First-principles data

hydroxylated α-Al2O3(0001), with 15.3 bridging OH per nm², band of the rock of CH3 bonded to Si (mixed with the bend of OH bonded to two Al; the highest in wavenumber of 3 such; 4 modes per cell) at the reacting site after the step O-H* + SiMe3(NMe2) → O-SiMe3* + HNMe2, 1.4 nm² cell
functional: rev-vdW-DF2
remark: such values missed their lab check in r2SCAN+rVV10; the product may have lower forms
intensity-weighted mean harmonic frequency: 822 1/cm

amorphous SiO₂ slab bearing 4.1 OH per square nanometer of surface, band of the bend of OH bonded to Si (mixed with the Si-O stretch of OH bonded to Si; motion of the slab's own bonds; the higher in wavenumber of 2 such; one mode per cell) at the reacting site before the step O-H* + SiMe3Cl → O-SiMe2Cl* + CH4, 1.5 nm² cell
functional: rev-vdW-DF2
remark: such values missed their lab check in r2SCAN+rVV10; one small patch, and a learned potential made the glass; less sure, as it couples to atoms that were held
wave number (harmonic): 852 1/cm

otherwise H-terminated Si(110), band of the antisymmetric Si-Cl stretch of Cl bonded to Si (one mode per cell) at the reacting site after the step SiH2Cl2(g) → SiHCl2* + H* (at two bonded surface atoms (bare Ge and bare Ge)), 1.3 nm² cell
functional: rev-vdW-DF2
remark: the product may have lower forms
wave number (harmonic): 531 1/cm

NH₂/NH-terminated β-Si₃N₄(0001) (6.0 NH₂ nm⁻², 6.0 NH nm⁻²), band of the C-C stretch of CH3 bonded to C (mixed with the rock of CH3 bonded to C; one mode per cell) at the reacting site after the step N-H* + Hf(NEtMe)4 → N-Hf(NEtMe)3* + HNEtMe, 1.5 nm² cell
functional: rev-vdW-DF2
remark: such values missed their lab check in r2SCAN+rVV10; the product may have lower forms
wave number (harmonic): 1029 1/cm

hydroxyl-terminated monoclinic HfO₂(-111) with 2.3 terminal and 2.3 bridged OH per nm², band of the bend of OH bonded to two Hf (the 2nd highest in wavenumber of 5 such; one mode per cell) at the reacting site after the step O-HfCl3* + H2O → O-HfCl2(OH)* + HCl (earlier: HfCl4 binds at O-H and loses Cl as HCl), 1.3 nm² cell
functional: rev-vdW-DF2
remark: such values missed their lab check in r2SCAN+rVV10; the product may have lower forms
wave number (harmonic): 758 1/cm

otherwise H-terminated Ge(110), band of the bend of GeH bonded to three Ge (mixed with the wag of AsH2 bonded to Ge; 5 modes per cell) at the reacting site after the step AsH3(g) → AsH2* + H* (at two bonded surface atoms (bare Ge and bare Ge)), 1.4 nm² cell
functional: r²SCAN+rVV10
remark: the product may have lower forms
intensity-weighted mean harmonic frequency: 573 1/cm
harmonic vibrational frequency upon H-to-D isotopic substitution: 412 1/cm

gaseous NbOCl⁺, doublet, cation of: chlorooxoniobium
functional: ωB97X-D3(BJ)
harmonic vibrational wavenumber (mode 1 of 3, in increasing order): 193 1/cm
harmonic vibrational wavenumber (mode 2 of 3, in increasing order): 482 1/cm
harmonic vibrational wavenumber (mode 3 of 3, in increasing order): 1135 1/cm